Calculated properties

Compound	Symmetry	Case	Theory	Remark	Result
Zr4Ti4Cu3Ag intermetallic	Cm, monoclinic	-	PBEsol	-	density of states within about 0.4 eV of the Fermi energy 0.811 states/eV per atom; excess enthalpy over a mechanical mixture of I4mm ZrTiAg and I4mm ZrTiCu 13.12 meV/atom
(001) pseudobrookite-type TiSc2O5 surface	-	thickness t = 20.0 Å	LDA	-	ionization energy 7.57 eV
CaLaS2 (calcium lanthanum sulfide)	P4/mmm, tetragonal	(110)-oriented surface, thickness t = 8.6 Å	HSE06	doubtful	work function 1.87 eV
W3Se2Te4	P-6m2, hexagonal	Cl_Te (site 1 of 2), 1-in-16 replacement	HSE06	-	computed widest DOS gap near the Fermi level EF 0.294 eV; computed energy gap between occupied and unoccupied states 0.000 eV
Ti2Ni intermetallic	I4/mmm, tetragonal	(001)-oriented surface, thickness t = 14.4 Å	PBEsol+SOC	-	density of states within about 0.2 eV of the Fermi energy 1.139 states/eV per atom; maximum local spin moment 0.987 Bohr magnetons; max. abs. orbital moment on a single atom 0.009 Bohr magnetons
La4As2SbBi	P2/m, monoclinic	-	r2SCAN+SOC	doubtful: the average over energy may be far from the value at the Fermi level itself, and can even change the other way	density of states within about 0.4 eV of the Fermi energy 0.157 states/eV per atom
GaAlSe3	Cmc21	-	rMGGAC	-	mh* (harmonic average over directions) 0.779 m0
Mg5ZnIn2 intermetallic	C2/m, monoclinic	neutral In_Mg (next to 4 In, 6 Mg and 2 Zn), 32 atoms per supercell, pure elements as reference	PET-OMat-S (machine-learned potential)	-	formation energy 0.08 eV